When 5-atom Bi cluster on the Rh(111) surface (most stable of the structures adsorbed flat) is calculated with GGA-PBEsol, the closest Bi···Bi contact within the cluster is 3.32 angstrom, the shortest distance to a surface Rh atom is 2.61 angstrom, the cluster net charge from Bader analysis is 1.79 e, the total Hirshfeld spin moment of the cluster is 0.0 Bohr magnetons and the E_adh (vs. isolated cluster at its as-adsorbed geometry, positive if bound) is 16.74 eV.

We ran r²SCAN+rVV10 on the clean InP(110) surface with an adsorbed Bi_5 cluster (most stable structure that is 3D or stands on the surface) and found that its closest Bi···Bi contact within the cluster is 3.00 angstrom, its shortest distance to a surface P atom is 2.59 angstrom, its cluster net charge from Bader analysis is 0.41 e, its total Hirshfeld spin moment of the cluster is 0.8 Bohr magnetons and its E_adh (vs. isolated cluster at its as-adsorbed geometry, positive if bound) is 5.79 eV.